DFT results

MnBi2Se2Te2 in R3m, No. 160, +2% (0001) biaxial strain; PBE+D3(BJ); largest local magnetic moment (spin contribution) 4.231 μ_B; E_strain 5.095 meV/atom; mean in-plane normal stress in the tension-positive convention 1.465 GPa
tungsten triselenide in P6/mmm, No. 191; revPBE (remark: doubtful: it includes the strain energy of another functional's geometry); formation energy 0.23 eV/atom
Cu in Fm-3m; LDA (VWN); electronic DOS g(EF) 0.295 states/eV per atom; Fermi-surface average of vF 11.03 10⁵ m/s
Pb2SSe in P4/nmm, No. 129; DFT-LDA (remark: doubtful: it includes the strain energy of another functional's geometry); formation energy -0.54 eV/atom